DFT results

According to transition-state theory on r²SCAN+rVV10, a single Ir adatom on the Au(100) surface (remark: this method missed its lab check on barriers; the adatom is metastable, as it's lower once it enters or rearranges the surface; functionals disagree on its spin) has a jump rate per path along the easiest diffusion direction at 25 °C of 3.2e-12 s⁻¹, a jump rate per path along the easiest diffusion direction at 100 °C of 2.2e-07 s⁻¹, a jump rate per path along the easiest diffusion direction at 250 °C of 0.070 s⁻¹ and a jump rate per path along the easiest diffusion direction at 400 °C of 79 s⁻¹.
According to transition-state theory on PBEsol with r²SCAN+rVV10's prefactor, the Co adatom on pseudomorphic 2 ML Cu/Ir(111) (remark: not checked against measurements; the added element's arrangement is assumed; only a scale, as the barrier is under 3 kT) has a jump rate per path along the easiest diffusion direction at 400 °C of 3.5e+11 s⁻¹.
According to transition-state theory on r²SCAN+rVV10, a single Au adatom on monolayer h-BN under 3% of biaxial tension (remark: this method missed its lab check on barriers; the prefactor is assumed, and may be tenfold off) has a jump rate per path along the easiest diffusion direction at 25 °C of 1.4e+11 s⁻¹ and a jump rate per path along the easiest diffusion direction at 100 °C of 3.8e+11 s⁻¹.
According to transition-state theory on r²SCAN+rVV10, an isolated Co adatom on strained Ta(110) (in-plane ε$_{xx}$ = ε$_{yy}$ = −3%) (remark: not checked against measurements; functionals disagree on its spin) has a jump rate per path along the easiest diffusion direction at 25 °C of 53000 s⁻¹, a jump rate per path along the easiest diffusion direction at 100 °C of 1.8e+06 s⁻¹, a jump rate per path along the easiest diffusion direction at 250 °C of 1e+08 s⁻¹ and a jump rate per path along the easiest diffusion direction at 400 °C of 9.8e+08 s⁻¹.
At the transition-state theory on PBEsol with r²SCAN+rVV10's prefactor level, a single Zn adatom on Al(110) (remark: the same calculation in r2SCAN+rVV10 missed its lab check on barriers) shows a jump rate per path along the easiest diffusion direction at 25 °C of 1.8e+06 s⁻¹, a jump rate per path along the easiest diffusion direction at 100 °C of 3.2e+07 s⁻¹, a jump rate per path along the easiest diffusion direction at 250 °C of 8.9e+08 s⁻¹ and a jump rate per path along the easiest diffusion direction at 400 °C of 5.6e+09 s⁻¹.
At the transition-state theory on r²SCAN+rVV10 level, a single Al adatom on 3%-biaxially-tensile-strained monolayer MoS$_2$ (remark: this method missed its lab check on barriers; may depend on the cell and k-mesh) shows a jump rate per path along the easiest diffusion direction at 25 °C of 7e+07 s⁻¹, a jump rate per path along the easiest diffusion direction at 100 °C of 6.4e+08 s⁻¹, a jump rate per path along the easiest diffusion direction at 250 °C of 8e+09 s⁻¹ and a jump rate per path along the easiest diffusion direction at 400 °C of 3.2e+10 s⁻¹.
According to transition-state theory on rev-vdW-DF2 with r²SCAN+rVV10's prefactor, a single Ge adatom on clean NiSi(010) (Pnma setting with b as the shortest axis) (remark: the same calculation in r2SCAN+rVV10 missed its lab check on barriers; probably depends on the cell's size; the thin slab distorts; the surface is metastable, as it has a lower form) has a jump rate per path along the easiest diffusion direction at 25 °C of 3.2 s⁻¹, a jump rate per path along the easiest diffusion direction at 100 °C of 840 s⁻¹, a jump rate per path along the easiest diffusion direction at 250 °C of 470000 s⁻¹ and a jump rate per path along the easiest diffusion direction at 400 °C of 1.6e+07 s⁻¹.
At the transition-state theory on PBEsol with r²SCAN+rVV10's prefactor level, an adsorbed Ga monomer on ML 1T-SnS$_2$ (remark: the same calculation in r2SCAN+rVV10 missed its lab check on barriers) shows a jump rate per path along the easiest diffusion direction at 25 °C of 1.5e+09 s⁻¹, a jump rate per path along the easiest diffusion direction at 100 °C of 6.2e+09 s⁻¹, a jump rate per path along the easiest diffusion direction at 250 °C of 3e+10 s⁻¹ and a jump rate per path along the easiest diffusion direction at 400 °C of 7.4e+10 s⁻¹.
According to transition-state theory on PBEsol, a single Na adatom on Rh(110) (remark: the same calculation in r2SCAN+rVV10 missed its lab check on barriers; only a scale, as the barrier is under 3 kT) has a jump rate per path along the easiest diffusion direction at 250 °C of 1.8e+11 s⁻¹ and a jump rate per path along the easiest diffusion direction at 400 °C of 3e+11 s⁻¹.
According to transition-state theory on r²SCAN+rVV10 with PBEsol's prefactor, a single Co adatom on Pt(111) covered by one pseudomorphic Ru layer (remark: not checked against measurements; the slab's magnetism may be an artefact; the added element's arrangement is assumed; only a scale, as the barrier is under 3 kT) has a jump rate per path along the easiest diffusion direction at 250 °C of 2.6e+11 s⁻¹ and a jump rate per path along the easiest diffusion direction at 400 °C of 4.8e+11 s⁻¹.
According to transition-state theory on HSE06//r²SCAN+rVV10 with r²SCAN+rVV10's prefactor, a lone Fe ad-atom directly on AlN(10$\bar{1}$0), with no layer in between (remark: the same calculation in r2SCAN+rVV10 missed its lab check on barriers) has a jump rate per path along the easiest diffusion direction at 25 °C of 230000 s⁻¹, a jump rate per path along the easiest diffusion direction at 100 °C of 6e+06 s⁻¹, a jump rate per path along the easiest diffusion direction at 250 °C of 2.5e+08 s⁻¹ and a jump rate per path along the easiest diffusion direction at 400 °C of 1.9e+09 s⁻¹.
At the transition-state theory on PBEsol with r²SCAN+rVV10's prefactor level, a single Ge adatom on Mg(0001) (remark: the same calculation in r2SCAN+rVV10 missed its lab check on barriers) shows a jump rate per path along the easiest diffusion direction at 25 °C of 3.8e+10 s⁻¹ and a jump rate per path along the easiest diffusion direction at 100 °C of 8.9e+10 s⁻¹.